- gas-phase ion-pair formation e⁻ + SnEt2Cl → SnEt2⁺ + Cl⁻ + e⁻: r2SCAN-D4//ωB97X-D3(BJ) (remark: not checked against measurements) thermochemical threshold at 0 K 6.92 eV
- clean Si(100) (p(2×2), buckled dimers), one impact of a neutral 25 eV Ar atom, incident along the normal, aimed at a point 0.1 Å from the highest Si atom, on a line that passes 0.10 Å from Si at the top and 1.82 Å from Si 1.4 Å below the top, slab at 0 K, depths below the host's highest atom, negative above it: r2SCAN molecular dynamics (remark: one trajectory, not a mean) E_kin of the projectile at 57.2 fs 0.42 eV, E_kin of the projectile at 98.5 fs 0.33 eV, E_kin of the projectile at 182.1 fs 0.37 eV, E_kin of the projectile at 260.1 fs 0.66 eV, E_kin of the projectile at 323.1 fs 0.91 eV, E_kin of the projectile at 383.1 fs 0.92 eV
- YNiGa in Pnma, orthorhombic, r2SCAN structure, axes b < a < c: HSE06 + Boltzmann transport with a constant mean free path (remark: not checked against measurements) orbital contribution to the transverse MR ratio (3-axis avg., B·λ = 100 T·nm) 2.2 %, orbital contribution to the transverse MR ratio (3-axis avg., B·λ = 1000 T·nm) 46 %, longitudinal orbital magnetoresistance Δρ/ρ at Bℓ = 100 T nm, averaged over three axes 1.4 %, longitudinal orbital magnetoresistance Δρ/ρ at Bℓ = 1000 T nm, averaged over three axes 25 %
- Si nitride Si-N bond cleavage by OH⁻ (SiF3-NH2 cluster, aqueous phase), 3 further explicit waters, etchant at 1 mol/L, associative path: ωB97M-V/C-PCM//B3LYP-D4 (remark: this method missed its lab check) reactant-complex free energy at 25 °C, referenced to the free reactants 32.0 kJ mol⁻¹, activation free energy from the separated reactants to the first transition state (Si–O bond formation) at 25 °C 35.8 kJ mol⁻¹, ΔG of the first intermediate (adduct) vs. separated reactants at 25 °C 8.7 kJ mol⁻¹, Gibbs free energy of the second intermediate (adduct) relative to the separated reactants at 25 °C -69.5 kJ mol⁻¹, Gibbs free energy change at 25 °C from the isolated reactants to the third transition state (transfer of hydrogen) -31.5 kJ mol⁻¹, ΔG(separated reactants → adduct IM3) at 25 °C -49.1 kJ mol⁻¹
- α-quartz SiO2 in P3221, Al on Si's site, in its lowest form at each charge: DD-r2SCAN (remark: the supercell may bias an open shell's anisotropy; not checked against measurements) strain derivative of the defect formation energy, dE_f/dε, for biaxial tension in the (001) plane, q = +1, EF at the VBM -9 meV/%, strain sensitivity of the defect formation energy under [100] uniaxial tensile stress, signed minimum over orientations (q = +1, Fermi level at VBM) -12 meV/%, maximum strain derivative of the defect formation energy over orientations, uniaxial tension along [100], charge state +1, Fermi level at the VBM 12 meV/%
- Si–Si bond scission by OH⁻ in water for the silicon model cluster Si(OH)3–SiH3, 4 further explicit waters, etchant at 1 mol/L, associative path: r2SCAN-D4/SMD//B3LYP-D4 (remark: this method missed its lab check) reactant-complex free energy at 25 °C, referenced to the free reactants -27.4 kJ mol⁻¹, activation free energy from the separated reactants to the first transition state (Si–O bond formation) at 25 °C 28.2 kJ mol⁻¹, Gibbs free energy of the intermediate (adduct) relative to the separated reactants at 25 °C 10.9 kJ mol⁻¹, Gibbs energy ΔG of the second TS (silicon–silicon bond cleavage and hydrogen transfer) relative to the separate reactants at 25 °C 23.7 kJ mol⁻¹, relative Gibbs energy of the post-reaction complex (25 °C, separated reactants as zero) -120.3 kJ mol⁻¹
- the reaction SiI* → I* + Si* on Mo(110) precovered with 16.9 Si per nm², 1.12 nm² cell: harmonic transition-state theory on optB88-vdW//rev-vdW-DF2 (remark: the same calculation in rev-vdW-DF2 missed its lab check on clean surfaces' barriers; the barrier may be too high, as the path starts above the reactants' lowest state; the saddle has no imaginary mode on a rigid slab) log10(k_rev/s⁻¹) at 300 °C, per site at unit coverages 10.0
- BiRe2O6 in C2/c, r2SCAN structure, axes b < c < a: HSE06 + Boltzmann transport with a constant relaxation time (remark: the same calculation in r2SCAN missed its lab check on Hall coefficients for a constant mean free path; so anisotropic that a polycrystal's value can lie far from the mean) ordinary Hall coefficient R0 in the weak-field limit at 295 K, averaged over directions (negative for electron-like carriers) -5.76 ×10⁻¹⁰ m³/C
- the gas-phase dissociative electron attachment e⁻ + ZrO(OH) → ZrO + OH⁻: r2SCAN-D4//ωB97X-D3(BJ) (remark: not checked against measurements; a ground state's spin is unsure) thermochemical threshold at 0 K 3.55 eV
- reaction of BCl3 with CH3OH to form BCl2OCH3 and HCl in the gas phase: transition-state theory with Eckart tunneling on CCSD(T)//ωB97X-D3(BJ) (remark: the same calculation in ωB97M-V missed its lab check on rates) log10 rate constant (cm3 molecule-1 s-1, 100 °C, high-P limit) -17.7, log10 rate constant (cm3 molecule-1 s-1, 200 °C, high-P limit) -16.9, log10 rate constant (cm3 molecule-1 s-1, 300 °C, high-P limit) -16.3, log10 rate constant (cm3 molecule-1 s-1, 400 °C, high-P limit) -15.9
- α-aluminium oxide, O_i center, charge +1, spin 1/2, about C1 symmetry, nucleus: Al with 6 O at 1.81 to 1.98 Å, 2.44 Å from the atom with the most spin: hybrid DFT (HSE06) (remark: the isotropic part lacks core polarization) principal ²⁷Al hyperfine coupling of smallest magnitude 3.33 MHz, ²⁷Al principal hyperfine constant Aii (middle in magnitude) 3.57 MHz, largest-magnitude principal value of the ²⁷Al hyperfine tensor 8.30 MHz
- GaN (gallium(III) nitride), Ga_N center, net spin 2 μB at charge 0 and 1 μB at charge -1: HISS (remark: the carrier changes its orbital on the way; such barriers missed their lab check, and real ones can be far lower) activation barrier for capture of an electron at charge 0, Marcus model 0.08 eV
- tetragonal (P42/nmc) ZrO2 with N on 3.12% of the anion sites and F on 3.12% of the anion sites, stress-free, Zr32O60N2F2 cell: r2SCAN+rVV10 V per cation 33.77 Å^3
- the aqueous reaction HF + Ge(OH)(GeH3)(SiH3)2 → GeH4 + GeF(OH)(SiH3)2, undissociated molecules at 1 mol/L in pure water, no explicit solvent: DLPNO-CCSD(T)/CBS//B3LYP-D4 plus ωB97M-V/SMD solvation (remark: checked against only a few measurements; the continuum hydrates HF too weakly) free energy of reaction ΔGr (T = 25 °C) -28.7 kJ mol⁻¹
- diamond (carbon), Mo_C center, neutral, 2 unpaired electrons, 1e20 defects/cm³: HSE06 (partly with r2SCAN force constants) + T-matrix and Boltzmann transport (remark: the same calculation in r2SCAN missed its lab check; leaves out scattering by the defect's spin or reorientation; from a small supercell, whose images affect the defect strongly) lattice thermal conductivity (T = 300 K, boundary mean free path Λb = 20 nm) 62.4 W/(m K), lattice thermal conductivity (T = 300 K, boundary mean free path Λb = 100 nm) 165 W/(m K), lattice thermal conductivity (T = 300 K, boundary mean free path Λb = 1000 nm) 307 W/(m K)
- a 5-layer stack of WS2 in AbA CaC AbA BaB AbA stacking, sites lettered from the bottom, anions in capitals: DFT (LDA) (remark: not checked against measurements; the LDA lacks long-range dispersion) per-interface interlayer cohesive energy 12.38 meV/Å²
- (2×2) phase of fcc-site O on Ir(111) at 1/4 ML coverage, surface Ir atom (bonded to 9 Ir, and to N of the adsorbate; 1.1 Å below the adsorbate-free surface's top heavy atom) beside reacted SiH(NMe2)3 (rearranged), coverage 0.98 per nm²: r2SCAN on r2SCAN+rVV10 geometries (remark: other products may be lower) Bader atomic charge q(Ir) in the electronic ground state 0.09 e, final-state Bader charge of Ir, including the core-hole charge -0.07 e
- monocation [Hg(CH3N5)(OH)(H2O)2]⁺ in water solution, distorted seesaw, singlet, ligand bound by 1 ring N, protonated at ring N; ligand, in any protonation state: 5-aminotetrazolate: B3LYP-D4/C-PCM with no outer waters length of the bond between Hg and the ring N of the ligand 2.076 Å, bond length R(Hg–OH) 2.005 Å, length of the shortest Hg–OH₂ bond 2.748 Å, length of the longest mercury–water bond 2.791 Å
- amorphous Si3N4 with surface densities of 4.3 NH2 and 4.3 NH per nm², SiHCl3 adsorbed, 1.16 nm² cell: HSE06-D3(BJ)//r2SCAN+rVV10 (remark: not checked against measurements; includes a surface proton's move; one patch of a glass that a learned potential made; the slab has a lower form) energy of molecular adsorption, with negative values meaning bound -1.15 eV
- HfSiO4 (hafnium orthosilicate) in I4_1/amd, tetragonal, B_i center: DD-RSH-CAM (remark: a lower state may be missing; a charge may not be stable; this method missed its lab check) (1-/2-) charge transition level above the VBM 7.07 eV, (1-/2-) charge transition level below the CBM 1.79 eV, (2-/3-) charge transition level above the VBM 7.09 eV, (2-/3-) charge transition level below the CBM 1.77 eV
- bare monoclinic ZrO2(001), etch step HBr(g) → Br (on 2 Zr) + H (on 1 O) (HBr splitting its H-Br bond, starting over Zr and O), 1.07 nm² cell: r2SCAN+rVV10 (remark: the surface is metastable, as it has a lower form) vacuum-aligned HOMO level of the starting slab -7.34 eV, vacuum-aligned LUMO level of the starting slab -3.37 eV, μ⊥(products adsorbed) − μ⊥(initial surface) per cell, positive toward the vacuum -0.10 e Å
- gaseous GeH3Cl: PBE0-D3(BJ) r(Ge-H) between the central atom and the ligand 1.522 Å, r(Ge-Cl) between the central atom and the ligand 2.154 Å, central Ge atomic charge from intrinsic atomic orbitals 0.58 e, Bader charge of the central Ge atom 1.54 e
- Si nitride Si-N bond cleavage by NH2O⁻ (SiF3-NHSiH3 cluster, aqueous phase), 3 further explicit waters, etchant at 1 mol/L, associative path: PBE0-D3(BJ)/SMD//B3LYP-D4 (remark: this method missed its lab check; the change with temperature is unreliable; ωB97M-V's Si-N barriers are far below those from measured etch rates) decadic logarithm of the Eyring–Polanyi rate per bond in s⁻¹ at 80 °C with etchant at 1 mol dm⁻³ 6.4
- Ge(100)-(2×1):Cl with one Cl per dimer atom, etch step (*Ge)2(*GeCl)GeCl + H2O(g) → (*Ge)2(*GeCl)Ge(OH) + HCl(g) (H2O replacing Cl), 1.28 nm² cell: transition-state theory on RPBE//r2SCAN+rVV10 (remark: r2SCAN+rVV10 missed its lab check on barriers; the products lie above the transition state) log base 10 of the number of barrier crossings per second per open site from the gas at 25 °C and 1 Torr -16.5, log base 10 of the number of barrier crossings per second per open site from the gas at 250 °C and 1 Torr -8.6, log base 10 of the number of barrier crossings per second per open site from the gas at 600 °C and 1 Torr -4.4